Calculated properties

| crystal | system | theory | remark | activation energy for diffusion along [$\bar{1}$01] (including any defect formation energy) [eV] | activation energy for diffusion along [1$\bar{2}$1] (including any defect formation energy) [eV] | change in diffusion activation energy from bulk to boundary (direction of lowest activation energy) [eV] | segregation-corrected activation energy difference, Q$_{gb}$ + E$_{seg}$ − Q$_{bulk}$ (easiest direction) [eV] |
|---|---|---|---|---|---|---|---|
| diffusion of Mo along the Rh(111)–α-quartz SiO$_2$(0001) coincidence boundary, SiO$_2$ being O-terminated | domain-matched at 13:4 surface unit cells, 13.9° twist, SiO$_2$ carrying strains of -1.5% and -1.5% | r²SCAN | this method missed its lab check; an idealized interface; metastable, as the host can rebuild around the defect; not relaxed in its magnetic state | 2.77 | 2.77 | -1.16 | -2.24 |